Ru (0001), bare, reaction [C5H14NSi]* + Ru(acac)3 → acac* + [C5H14NSi]Ru(acac)2* (Ru(acac)3 = tris(acetylacetonato)ruthenium) at a full inhibitor layer of (dimethylamino)trimethylsilane (bound by SiMe3(NMe2) → SiC5H14N* + ½ H2; 1.9 per nm²), A = 1.57 nm² per cell; rev-vdW-DF2//r²SCAN+rVV10 (remark: not checked against measurements; from a constrained structure, not a true saddle); TS energy relative to separated reactants 3.20 eV; activation energy Ea referenced to the adsorbed state 4.04 eV
amorphous HfO2 with a surface F density of 6.7 nm⁻², reaction MoO2Cl2 → MoO2Cl* + Cl*, A = 1.19 nm² per cell; optB88-vdW//r²SCAN+rVV10 (remark: r2SCAN+rVV10 missed its lab check on barriers; one patch of a glass that a learned potential made; the slab has a lower form); TS energy relative to separated reactants -0.03 eV